* cubic ordered Mg0.25Zn0.75Se (P-43m, cubic), Ga_Zn, ordered alloy: hybrid DFT (HSE06) Ga–Se nearest-neighbour bond length for charge +1 2.43 Å, displacement of Ga from the lattice site in charge state +1 0.01 Å